Computed values

the (110) Sc2CoAs surface (Amm2) (t_film = 7.8 Å) was studied in r²SCAN+rVV10, where its E_vac − E_VBM equals 3.87 eV.